Calculated properties

hydroxylated α-Al2O3(1-102) surface with 4.1 terminal and 4.1 bridging OH groups per nm², band of the bend of OH bonded to three Al (the 2nd highest in wavenumber of 4 such; one mode per cell) at the reacting site after the step O-H* + HfCl4 → O-HfCl3* + HCl, lateral cell size 1.2 nm² / DFT-PBEsol (remark: not checked against measurements; the product may have lower forms) / infrared intensity (per cell, field normal to the surface) 6.6 km/mol
dissociation of adsorbed RuCl2(CO)3 into RuCl(CO)3* and Cl* on Al-terminated RuAl(100) bearing 1.9 CH3CH(CH2)CH3 per nm², simulation cell of 1.07 nm² in the surface plane / RPBE//rev-vdW-DF2 (remark: no saddle was found on the path) / energy of the proposed path's top relative to the gas-phase reactant -2.49 eV
luzonite Ga3AlAs4, substitutional molybdenum impurity at the aluminum site (MoAl), ordered phase of the alloy / hybrid DFT (HSE06) / distance from the Mo atom to its nearest neighbour, As (charge +1) 2.47 Å / displacement of the Mo atom from the lattice site (charge +1) 0.02 Å / distance from the Mo atom to its nearest neighbour, As (charge 0) 2.46 Å / displacement of the Mo atom from the lattice site (charge 0) 0.01 Å / distance from the Mo atom to its nearest neighbour, As (charge -1) 2.44 Å / displacement of the Mo atom from the lattice site (charge -1) 0.01 Å
gaseous SiCl2(OMe), name: dichloro(methoxo)silicon / G0W0@ωB97X-D3(BJ)//ωB97X-D3(BJ) (remark: not checked against measurements) / binding energy of occupied level 19 (counted from the highest, with levels of like energy grouped) 32.0 eV
the reaction ZrBr4(g) + 4 SiH3N(CH3)2(g) → ZrSi2(s) + 4 CH3NCH2(g) + 2 SiBr2(g) + 8 H2(g) / optB88-vdW//rev-vdW-DF2 (remark: this method missed its lab check, putting depositions too far uphill) / electronic reaction energy 9.04 eV / reaction free energy with each gas at 1 bar (200 °C) 2.61 eV / reaction free energy with each gas at 1 bar (300 °C) 1.49 eV / reaction free energy with each gas at 1 bar (400 °C) 0.35 eV
initially bare α-MoO3(010), after replacing 1.5 O per nm² by S, reaction O(surface) + H2S(g) → S(surface) + H2O(g), lateral cell area of 1.29 nm² / (RPA+rSE)@PBEsol//r²SCAN+rVV10 (remark: not checked against measurements; rSE may overbind here; the slab may be too thin) / mean reaction energy (from zero up to this coverage) -0.01 eV
α-cristobalite SiO2(101) with 4.9 single silanols per nm², band of the Si-O stretch of OH bonded to Si (mixed with the bend of OH bonded to Si; motion of the slab's own bonds; 6 modes per cell) at the reacting site before the step O-H* + SiMe3(NEt2) → O-SiMe2(NEt2)* + CH4, 1.6 nm² cell / DFT-PBEsol (remark: such values missed their lab check in r2SCAN+rVV10) / harmonic wavenumber (intensity-weighted mean) 906 cm-1
BN (P63/mmc), layered hexagonal structure, in shear on (10-10) along [-12-10], other stresses relaxed / r²SCAN+rVV10 (remark: past the first instability in r2SCAN+rVV10) / strain energy (at 3.5% shear strain) 12.3 meV/atom / strain energy (at 7% shear strain) 48.9 meV/atom / strain energy (at 10.5% shear strain) 109.3 meV/atom / strain energy (at 14% shear strain) 192.5 meV/atom / strain energy (at 17.5% shear strain) 297.0 meV/atom / strain energy (at 21% shear strain) 421.1 meV/atom
a-InGaZnO (In:Ga:Zn = 2:3:1), O atom (neighbours Zn at 1.93 Å (which has 4 O), In at 2.08 Å (4 O), In at 2.10 Å (5 O); 2.38 Å from the defect) at an O vacancy holding two H (charge 0; as two H on metals; the missing O was bonded to 2 In and 1 Ga; nearest metals Ga at 1.8 Å, In at 2.1 Å, In at 2.5 Å, Ga at 3.0 Å and Zn at 3.0 Å) / r²SCAN ΔSCF (remark: not checked against measurements; a learned potential made the glass) / core-level O 1s binding-energy shift (relative to its element's mean in the defect-free film) 0.00 eV
homogeneous gas-phase protolytic reaction between Sc(OH)2Cl and H2O producing Sc(OH)3 and HCl / collision-limit rate theory on CCSD(T)//ωB97X-D3(BJ) (remark: the same calculation in ωB97M-V missed its lab check on rates; no saddle was found, and the real rate may be far lower; a structure keeps a stray imaginary mode) / log10 of an upper bound on the rate constant in cm³ molecule⁻¹ s⁻¹ (100 °C, high-pressure limit) -16.1 / log10 of an upper bound on the rate constant in cm³ molecule⁻¹ s⁻¹ (200 °C, high-pressure limit) -14.7 / log10 of an upper bound on the rate constant in cm³ molecule⁻¹ s⁻¹ (300 °C, high-pressure limit) -13.7 / log10 of an upper bound on the rate constant in cm³ molecule⁻¹ s⁻¹ (400 °C, high-pressure limit) -13.0
amorphous In-Ga-Zn oxide (In:Ga:Zn = 3:2:1), Ga atom (neighbours O at 1.79, 1.80, 1.83 and 1.95 Å; nearest metal In at 3.02 Å; 2.36 Å from the defect) at interstitial H (charge +1; as a hydroxyl; nearest metals Ga at 2.4 Å, In at 2.5 Å, In at 2.8 Å, In at 2.9 Å and In at 3.0 Å) / HSE06 on r²SCAN geometries (remark: such values missed their lab check; a learned potential made the glass) / quadrupole coupling C_Q of ⁷¹Ga 28.1 MHz / field-gradient asymmetry η 0.53
gaseous NbCl4(C2H4), name: tetrachloro(ethylene)niobium / ωB97M-V//ωB97X-D3(BJ) (remark: not checked against measurements) / adiabatic ionization energy 7.79 eV
Ta_Si defect 1.9 Å beneath the Co/Si-terminated (110) surface of CoSi2 / BEEF-vdW on rescaled rev-vdW-DF2 geometries (remark: the same calculation in rev-vdW-DF2 missed its lab check on pure metals) / substitution energy (Ta taken from solid Ta, Si returned to solid Si) 0.32 eV / segregation energy (from the like site 3.8 Å deep, negative if this site is favored) -0.22 eV
elementary step Al(C2H5)2F* → Al(C2H5)2* + F* on D0₂₃-type ZrAl3(110) with Al termination / rev-vdW-DF2 (remark: this method missed its lab check; a reactant or product has no intact minimum) / activation barrier from the adsorbed reactant 0.41 eV / energy of the transition state relative to the gas-phase reactant -1.28 eV
the intermediate in the aqueous cleavage of the Si-N bond of SiCl(OH)2-NHSiH3 (a cluster model of nitride with leftover Cl) by HF with HCl, 3 further explicit waters, etchant at 1 mol/L, its parts already together, associative path; at this point: adduct / ωB97M-V/SMD//B3LYP-D4 / Si-N Wiberg bond order (bond to the leaving group) 0.47 / intrinsic atomic orbital charge on the central Si 1.80 e / intrinsic atomic orbital charge on the leaving N -0.94 e / Si-F Wiberg bond order (new bond) 0.60
wurtzite AlN (P63mc), Be on Al's site next to Mg on Al's site, charge -1, spin 1/2, about Cs symmetry, nucleus: Be with 4 N at 1.79 to 1.85 Å, part of the defect, 1.83 Å from the atom with the most spin / PBEsol on HSE06 geometries / isotropic ⁹Be hyperfine coupling a 2.98 MHz / axial ⁹Be hyperfine coupling b (A∥ = a + 2b) -0.53 MHz / quadrupole coupling eQVzz/h of ⁹Be 0.41 MHz / net spin on the atom (in its Voronoi cell) 0.002 electrons